First-principles data

At the r2SCAN+rVV10 level, amorphous Al-La-O (cation ratio Al:La = 80:20) (remark: a learned potential made the glass) shows a density of 3.946 g/cm³, a Young's modulus of 117.812 GPa, a mean coordination of the cations of 5.004, a mean bond length of 2.011 Å and a formation energy of -3.342 eV/atom.

At the r2SCAN with HSE06's shift level, amorphous zinc tin tungsten gallium oxide (Sn/(Zn+Sn+W+Ga) = 0.25, W/(Zn+Sn+W+Ga) = 0.2, Ga/(Zn+Sn+W+Ga) = 0.14) (remark: a learned potential made the glass) shows a computed Tauc gap of 3.485 eV and a refractive index at 633 nm of 1.978.